HSE06 gives a (010) slab of AlIn3N2As2 (space group Cm) (thickness t = 3.6 Å) an IP of 5.79 eV.
r2SCAN gives Y substituting for In in chalcopyrite CuInSe2 (space group I-42d) (1 in 8) a substitution energy of -2.54 eV.
N12 predicts that a 2D form of Pb2CaBr6 has an IP of 6.84 eV.
r2SCAN predicts that Cu2Pt3 (space group P-3m1) has a DOS within ~0.2 eV of EF of 0.730 states/eV per atom.
r2SCAN gives a (110) surface slab of In3PtY4 (slab thickness of about 10 Å, surface indexed in the ordered cell) a DOS within ~0.2 eV of EF of 0.634 states/eV per atom.
r2SCAN gives Ge-site Ir in stannite-type ZnCu2GeSe4 (1/4 substitution) a substitution energy of 1.74 eV.
PBEsol gives a 2D form of SnAsTe3 a DOS within ~0.4 eV of EF of 0.433 states/eV per atom.
GAM predicts that a (110) slab of GaLiK2As2 (space group Cmce) (thickness t = 9.6 Å) has an electron affinity χ of 2.34 eV.
HSE06 predicts that a (110) slab of Ti8C3N2 (space group C2/m) (thickness t = 15.4 Å) has a work function Φ of 3.21 eV.
r2SCAN gives B-site S in KB6 (space group Pm-3m) (1/24 substitution) a substitution energy of -1.26 eV.
PBEsol predicts that SnGe3S2Se2 (space group Cm) has an atomic volume of 21.6 Å^3/atom.
rev-vdW-DF2 gives Si-site In (5-fold site) in GaPt4Ca2Si3 (space group C222) (1/9 substitution) (remark: doubtful: it includes the strain energy of another functional's geometry) a substitution energy of 0.76 eV.